Computed values

[DFT (r2SCAN)] Nb4CoAs [P4/mcc], (101) surface, 5.9 Å film: average nearest-neighbour interatomic distance = 2.493 Å, slab thickness between the outermost nuclei = 4.776 Å, minimum interatomic distance = 2.323 Å
[hybrid DFT (HSE06)] CdGaSbSe [R3m, no. 160], (11-20) surface, 10.8 Å thick: average nearest-neighbour interatomic distance = 2.544 Å, slab thickness between the outermost nuclei = 9.271 Å, minimum interatomic distance = 2.393 Å
[DFT (r2SCAN)] B2 HfRu [Pm-3m, no. 221], (110) surface, 18.1 Å thick: average nearest-neighbour interatomic distance = 2.743 Å, slab thickness between the outermost nuclei = 16.00 Å, minimum interatomic distance = 2.632 Å
[DFT (r2SCAN)] PtIn2 [I4/mcm], (101) surface, 4.2 Å film: average nearest-neighbour interatomic distance = 2.689 Å, slab thickness between the outermost nuclei = 2.452 Å, minimum interatomic distance = 2.689 Å
[DFT (r2SCAN)] Pb2CdS3 [Imm2, no. 44], (100) surface, 8.4 Å thick: average nearest-neighbour interatomic distance = 2.660 Å, slab thickness between the outermost nuclei = 6.995 Å, minimum interatomic distance = 2.501 Å
[DFT (r2SCAN)] BaPtZn [P63/mmc, no. 194], (11-20) surface, 8.8 Å thick: average nearest-neighbour interatomic distance = 2.756 Å, slab thickness between the outermost nuclei = 6.743 Å, minimum interatomic distance = 2.470 Å
[DFT (r2SCAN)] Ga3Al2P2Sb3 [R3m, no. 160], (11-20) surface, 6.2 Å thick: average nearest-neighbour interatomic distance = 2.466 Å, slab thickness between the outermost nuclei = 4.934 Å, minimum interatomic distance = 2.317 Å
[DFT (r2SCAN)] In2PAs [P-6m2, no. 187], (11-20) surface, 3.9 Å thick: average nearest-neighbour interatomic distance = 2.697 Å, slab thickness between the outermost nuclei = 2.826 Å, minimum interatomic distance = 2.670 Å
[DFT (r2SCAN)] Ru2RhAl3 [P4/mmm, no. 123], (110) surface, 8.4 Å thick: average nearest-neighbour interatomic distance = 2.550 Å, slab thickness between the outermost nuclei = 6.333 Å, minimum interatomic distance = 2.520 Å
[DFT (r2SCAN)] AuSnAs [P3m1], (11-20) surface, 3.9 Å film: average nearest-neighbour interatomic distance = 2.594 Å, slab thickness between the outermost nuclei = 1.928 Å, minimum interatomic distance = 2.562 Å
[DFT (PBEsol)] BaNiGe, thin (001)-oriented layer, ~8 Å thick, indexed on the ordered crystal's axes, outermost Ge replaced by Ga: average nearest-neighbour interatomic distance = 2.567 Å, vertical height h between the lowest and highest atoms = 6.611 Å, nearest-neighbour separation between a substitutional atom and the host film = 2.299 Å
[hybrid DFT (HSE06)] LaTeO4F [C2/m], (010) surface, 7.6 Å film: average nearest-neighbour interatomic distance = 1.957 Å, slab thickness between the outermost nuclei = 6.490 Å, minimum interatomic distance = 1.799 Å
[hybrid DFT (HSE06)] BeCdHgTe3 [Cm], (010) surface, 6.5 Å film: average nearest-neighbour interatomic distance = 2.537 Å, slab thickness between the outermost nuclei = 4.876 Å, minimum interatomic distance = 2.364 Å
[hybrid DFT (HSE06)] Pb3SnS4 [P21/m, no. 11], (010) surface, 4.1 Å thick: average nearest-neighbour interatomic distance = 2.664 Å, slab thickness between the outermost nuclei = 2.120 Å, minimum interatomic distance = 2.581 Å
[DFT (r2SCAN)] Ba5Ca [P4/mmm, no. 123], (110) surface, 10.3 Å thick: average nearest-neighbour interatomic distance = 4.171 Å, slab thickness between the outermost nuclei = 7.129 Å, minimum interatomic distance = 3.987 Å
[hybrid DFT (HSE06)] SrYAgSTe2 [Cmcm, no. 63], (010) surface, 14.3 Å thick: average nearest-neighbour interatomic distance = 2.747 Å, slab thickness between the outermost nuclei = 12.59 Å, minimum interatomic distance = 2.608 Å
[DFT (r2SCAN)] V2Mo3Cr4 [P-3m1, no. 164], (10-10) surface, 3.6 Å thick: average nearest-neighbour interatomic distance = 2.270 Å, slab thickness between the outermost nuclei = 2.231 Å, minimum interatomic distance = 2.052 Å
[DFT (r2SCAN)] BaAuO2 [C2/m, no. 12], (110) surface, 14.7 Å thick: average nearest-neighbour interatomic distance = 2.141 Å, slab thickness between the outermost nuclei = 13.78 Å, minimum interatomic distance = 1.926 Å
[DFT (r2SCAN)] VW [Fd-3m, no. 227], (110) surface, 8.7 Å thick: average nearest-neighbour interatomic distance = 2.600 Å, slab thickness between the outermost nuclei = 6.407 Å, minimum interatomic distance = 2.593 Å
[r²SCAN+D3(BJ)] GeSbTe [Pnna, no. 52], 2D sheet, 2 monolayers: average nearest-neighbour interatomic distance = 2.606 Å, vertical height h between the lowest and highest atoms = 10.01 Å, mean spacing of neighbouring layers = 6.376 Å
[DFT (r2SCAN)] MgCu6Zn6 [P6/mmm, no. 191], (10-11) surface, 7.6 Å thick: average nearest-neighbour interatomic distance = 2.486 Å, slab thickness between the outermost nuclei = 6.388 Å, minimum interatomic distance = 2.385 Å
[DFT (r2SCAN)] HfTi2Co2Li3 [Ama2, no. 40] (remark: doubtful): average nearest-neighbour interatomic distance = 2.514 Å
[DFT (r2SCAN)] Y2ScGaN4 [C2/m], (010) surface, 6.5 Å film: average nearest-neighbour interatomic distance = 2.028 Å, slab thickness between the outermost nuclei = 5.540 Å, minimum interatomic distance = 1.781 Å
[DFT (r2SCAN)] Ca2YAu2AgIn3 [Amm2, no. 38], (010) surface, 6.8 Å thick: average nearest-neighbour interatomic distance = 2.910 Å, slab thickness between the outermost nuclei = 5.304 Å, minimum interatomic distance = 2.832 Å